At the B3PW91 level, ordered Na₂AlScTe₁.₅Se₂.₅ in Cm shows a calculated band gap of 1.5 eV. According to HSE06, the (112̄0) facet of RbSbTe₂ in R3m (4.4-Å-thick slab) has a calculated band gap of 2.3 eV. At the HSE06 level, the (0001) surface of Sr3CoC3N3 in P63/m (5.3 Å film) shows a calculated band gap of 0.7 eV. At the LDA level, the (10-10) surface of HgZnO2 in R-3m (4.6 Å film) shows a calculated band gap of 0.0 eV. According to v2-sregTM, HfZr3Nb in P-1 has a calculated band gap of 0.0 eV. According to HSEsol, ordered PbS₀.₅Se₀.₂₅Te₀.₂₅ in P4mm has a calculated band gap of 0.7 eV. According to HISS, the (1 0 0) facet of ordered In₀.₂Ga₀.₈P₀.₄As₀.₆ in I4̄m2 (8.0-Å-thick slab) has a calculated band gap of 1.9 eV. According to HISS, the (101̄1) facet of Ti₂PdCu₂Zn₂ in R3̄m (10.8-Å-thick slab) has a calculated band gap of 0.0 eV. At the PBEsol level, the (110) surface of ZrAuZn2 in F-43m (11.4 Å film) shows a calculated band gap of 0.0 eV. According to HSE06, ordered K₀.₇₅Na₀.₂₅NbO₃ in Im3̄m has a calculated band gap of 2.9 eV. At the TASK level, Mg₂ZnNiO₄ in Pm shows a calculated band gap of 0.4 eV. According to HISS, Hg2PoTe in P4/mmm has a calculated band gap of 0.0 eV. At the r2SCAN level, a (001)-oriented film of Pd₂Au₄In₃ (ca. 8 Å thick, in the ordered crystal's own setting, outermost In sites occupied by Sn) shows a calculated band gap of 0.0 eV. At the HSE03 level, Cu2BiO4 in I41/a shows a calculated band gap of 0.0 eV. According to HSE06, the (0 1 0) facet of trivanadium tetrasulfide in C2/m (6.4-Å-thick slab) (remark: not the ground state; doubtful: the cells may differ in a second way, such as a distortion that only some of them made, so their differences needn't come from the stated change) has a calculated band gap of 1.0 eV. According to r²SCAN+rVV10, Ta₃V₂Ni in Cmmm has a calculated band gap of 0.0 eV. According to HISS, the (1 1 0) facet of Pd₅Ni in P4/mmm (3.8-Å-thick slab) has a calculated band gap of 0.0 eV. According to r2SCAN, the (101̄0) facet of Li₃LaAs₂ in P3̄m1 (18.7-Å-thick slab) has a calculated band gap of 0.6 eV. At the evGW0@r²SCAN level, Mg₂HfGeO₆ in R3 shows a calculated band gap of 6.8 eV. According to HSE06, a (110)-oriented film of PdNi₂Zn₃ (thickness ~8 Å, Mn replacing the outermost Ni atoms) has a calculated band gap of 0.0 eV. At the r2SCAN level, CaAl₂Po₄ in I422 shows a calculated band gap of 1.2 eV. At the HSE06 level, SrPb₄S₅ in Immm shows a calculated band gap of 1.5 eV. At the HSE06 level, a (10-10) film of Sc6MnAs2 (about 12 Å thick (on the ordered crystal's own axes), with La for the outermost Sc) shows a calculated band gap of 0.0 eV. According to PBEsol, a (112̄0)-oriented film of BaPdP (ca. 8 Å thick, in the ordered crystal's own setting, outermost Ba sites occupied by La) has a calculated band gap of 0.0 eV. At the HSE06+D3 level, a two-dimensional (2D) nanosheet of ordered Hf₀.₅Ti₀.₅S₂ in C2/m (3L) shows a calculated band gap of 1.2 eV. According to SOGGA, the (1 1 0) facet of elemental manganese in Pm3̄n (8.5-Å-thick slab) (remark: doubtful) has a calculated band gap of 0.0 eV. In the lab, bulk Mn (β, P4132) shows a band gap of 0 eV (metallic, no gap). According to HISS, Ir2CuO6 in P42/mnm has a calculated band gap of 0.0 eV. At the PBEsol level, the (1 0 1) facet of TaIr₂ in I4₁/amd (7.7-Å-thick slab) shows a calculated band gap of 0.0 eV. At the HSEsol level, a (101) film of Zr2TiZn3 (about 12 Å thick ({310} on the underlying cubic axes)) shows a calculated band gap of 0.0 eV. At the HSE06 level, TiCo2NiSi2 in P21/m shows a calculated band gap of 0.0 eV. At the HSE06 level, Zn₂InMg in P1̄ shows a calculated band gap of 0.0 eV. According to PBEsol, the (100) surface of ScPdCu in Cmcm (8.5 Å film) has a calculated band gap of 0.0 eV.